We ran LAK on r²SCAN geometries on a Zn atom (bonded to 4 O; 2.70 Å from the defect) at interstitial H (charge -1; as a hydroxyl; nearest metals Zn at 2.3 Å, Zn at 2.5 Å, Zn at 2.7 Å, In at 2.7 Å and In at 2.7 Å) in amorphous In-Zn oxide (In:Zn = 1:3) (remark: such values missed their lab check; a learned potential made the glass; it may ionize in a larger cell; metals trap two of the electrons, and in HSE06 such forms are almost never as stable as charge +1) and found that its C_Q (e²qQ/h) of ⁶⁷Zn is 24.1 MHz.

When a Zn atom (bonded to 4 O; 2.98 Å from the defect) at an O vacancy with one H 2.7 Å away (charge -1; as H on metal; the missing O was bonded to 1 In, 1 Ga and 1 Zn; the metals nearest to the vacant site are In at 1.3 Å, Ga at 1.6 Å, Zn at 2.7 Å, In at 3.1 Å and Ga at 3.4 Å) in amorphous InGaZnO4 (cooled at 270 K/ps) is calculated with LAK on r²SCAN geometries (remark: such values missed their lab check; a learned potential made the glass; metals trap two of the electrons, and in HSE06 such forms are almost never as stable as charge +1), the C_Q (e²qQ/h) of ⁶⁷Zn is -23.7 MHz.

We ran LAK on r²SCAN geometries on a Zn atom (bonded to 4 O; 2.81 Å from the defect) at interstitial H (charge +1; as a hydroxyl; nearest metals Zn at 2.4 Å, Ga at 2.5 Å, Zn at 2.6 Å, Ga at 2.6 Å and Zn at 2.8 Å) in a-Ga-Zn-O (cation ratio Ga:Zn = 1:5) (remark: such values missed their lab check; a learned potential made the glass) and found that its C_Q (e²qQ/h) of ⁶⁷Zn is 21.8 MHz.

We ran r2SCAN on a Zn atom (with a share of the trapped electrons; neighbours O at 1.95, 1.96 and 2.01 Å; nearest metal In at 2.77 Å; 2.07 Å from the defect) at an O vacancy (charge 0; the missing O was bonded to 2 In and 2 Zn; nearest metals In at 1.7 Å, Zn at 1.9 Å, Zn at 2.1 Å, In at 2.9 Å and Zn at 3.2 Å) in a-In-Zn-O (cation ratio In:Zn = 1:5) (remark: such values missed their lab check; a learned potential made the glass; it may ionize in a larger cell) and found that its C_Q (e²qQ/h) of ⁶⁷Zn is 13.1 MHz and its asymmetry η_Q of the quadrupole coupling tensor is 0.38.

When a Zn atom (bonded to 4 O; 3.81 Å from the defect) at an O vacancy (charge 0; the missing O was bonded to 2 Ga and 1 Zn; nearest metals Ga at 1.7 Å, Zn at 1.7 Å, Ga at 2.4 Å, Ga at 3.2 Å and Ga at 3.5 Å) in amorphous Ga-Zn oxide (Ga:Zn = 2:1) is calculated with HSE06 on r²SCAN geometries (remark: such values missed their lab check; a learned potential made the glass), the C_Q (e²qQ/h) of ⁶⁷Zn is 17.0 MHz.

We ran LAK on r²SCAN geometries on a Zn atom (bonded to 4 O; 2.55 Å from the defect) at interstitial H (charge +1; as a hydroxyl; nearest metals Zn at 2.3 Å, Zn at 2.4 Å, Ga at 2.5 Å, Zn at 2.5 Å and Zn at 2.5 Å) in a-Ga-Zn-O (cation ratio Ga:Zn = 1:2) (remark: such values missed their lab check; a learned potential made the glass; the sign means little, as η is near 1) and found that its C_Q (e²qQ/h) of ⁶⁷Zn is 15.7 MHz.

We ran HSE06 on r²SCAN geometries on a Zn atom (bonded to 4 O; 3.06 Å from the defect) at an O vacancy holding two H (charge 0; as two H on metals; the missing O was bonded to 1 Ga and 3 Zn; nearest metals Zn at 1.9 Å, Zn at 2.0 Å, Zn at 2.5 Å, Ga at 3.2 Å and Zn at 3.3 Å) in amorphous In-Ga-Zn oxide (In:Ga:Zn = 2:1:3) (remark: such values missed their lab check; a learned potential made the glass; the sign means little, as η is near 1) and found that its C_Q (e²qQ/h) of ⁶⁷Zn is 12.2 MHz.

We ran HSE06 on r²SCAN geometries on a Zn atom (bonded to 4 O; 3.65 Å from the defect) at an O vacancy holding one H (charge +1; as H on metal; the missing O was bonded to 2 In and 2 Zn; nearest metals In at 1.8 Å, In at 2.1 Å, Zn at 2.4 Å, Zn at 2.7 Å and Zn at 2.9 Å) in amorphous multicomponent oxide with In, Ga and Zn cations in a mole ratio of 5:1:6 (remark: such values missed their lab check; a learned potential made the glass; includes a lasting rearrangement of the glass) and found that its C_Q (e²qQ/h) of ⁶⁷Zn is -21.4 MHz.

We ran HSE06 on r²SCAN geometries on a Zn atom (bonded to 4 O; 2.87 Å from the defect) at interstitial H (charge -1; as H on metal; nearest metals Zn at 1.8 Å, In at 2.0 Å, In at 2.1 Å, Zn at 2.9 Å and Zn at 2.9 Å) in a-In-Zn-O (cation ratio In:Zn = 1:2) (remark: such values missed their lab check; a learned potential made the glass; usually not the lowest form at this charge; includes a lasting rearrangement of the glass) and found that its C_Q (e²qQ/h) of ⁶⁷Zn is 5.9 MHz.

When a Zn atom (bonded to 4 O; to 5 O without the defect; 2.84 Å from the defect) at interstitial H (charge -1; as H on metal; nearest metals Zn at 1.7 Å, In at 1.9 Å, Zn at 2.8 Å, Zn at 3.0 Å and Zn at 3.4 Å) in a-In-Zn-O (cation ratio In:Zn = 2:1) is calculated with r2SCAN (remark: such values missed their lab check; a learned potential made the glass; usually not the lowest form at this charge; includes a lasting rearrangement of the glass; the sign means little, as η is near 1), the C_Q (e²qQ/h) of ⁶⁷Zn is 24.6 MHz and the asymmetry η_Q of the quadrupole coupling tensor is 0.90.

When a Zn atom (bonded to 4 O at 1.91 to 2.03 Å) in a-In-Zn-O (cation ratio In:Zn = 1:1) (pristine structure from quench run 5) is calculated with HSE06 on r²SCAN geometries (remark: such values missed their lab check; a learned potential made the glass), the C_Q (e²qQ/h) of ⁶⁷Zn is 16.1 MHz.

When a Zn atom (bonded to 4 O; 3.20 Å from the defect) at an O vacancy with one H 2.2 Å away (charge -1; as H on metal; the missing O was bonded to 2 Ga and 2 Zn; the metals nearest to the vacant site are Ga at 1.4 Å, Ga at 1.6 Å, Zn at 2.1 Å, Zn at 2.6 Å and Zn at 2.7 Å) in a-Ga-Zn-O (cation ratio Ga:Zn = 1:1) is calculated with LAK on r²SCAN geometries (remark: such values missed their lab check; a learned potential made the glass; metals trap two of the electrons), the C_Q (e²qQ/h) of ⁶⁷Zn is -12.7 MHz.

When a Zn atom (bonded to 3 O; to 4 O without the defect; 2.38 Å from the defect) at interstitial H (charge -1; as a hydroxyl; nearest metals Zn at 2.2 Å, Zn at 2.4 Å, Ga at 2.4 Å, Zn at 2.7 Å and Zn at 2.8 Å) in amorphous multicomponent oxide with In, Ga and Zn cations in a mole ratio of 1:3:6 is calculated with r2SCAN (remark: such values missed their lab check; a learned potential made the glass; metals trap two of the electrons, and in HSE06 such forms are almost never as stable as charge +1; includes a lasting rearrangement of the glass), the C_Q (e²qQ/h) of ⁶⁷Zn is 19.9 MHz and the asymmetry η_Q of the quadrupole coupling tensor is 0.73.

We ran LAK on r²SCAN geometries on a Zn atom (bonded to 4 O; 2.29 Å from the defect) at an O vacancy with one H 3.3 Å away (charge -1; as H on metal; the missing O was bonded to 3 In and 1 Zn; the metals nearest to the vacant site are In at 1.7 Å, In at 2.1 Å, In at 2.5 Å, In at 2.7 Å and Zn at 3.7 Å) in amorphous multicomponent oxide with In, Ga and Zn cations in a mole ratio of 3:1:2 (remark: such values missed their lab check; a learned potential made the glass; it may ionize in a larger cell; metals trap two of the electrons, and in HSE06 such forms are almost never as stable as charge +1) and found that its C_Q (e²qQ/h) of ⁶⁷Zn is -22.5 MHz.

When a Zn atom (bonded to 4 O; 2.55 Å from the defect) at an O vacancy (charge +2; the missing O was bonded to 1 Ga and 2 Zn; nearest metals Zn at 2.4 Å, Zn at 2.5 Å, Ga at 3.0 Å, Zn at 3.1 Å and Ga at 3.3 Å) in amorphous multicomponent oxide with In, Ga and Zn cations in a mole ratio of 1:1:2 is calculated with HSE06 on r²SCAN geometries (remark: such values missed their lab check; a learned potential made the glass), the C_Q (e²qQ/h) of ⁶⁷Zn is 45.3 MHz.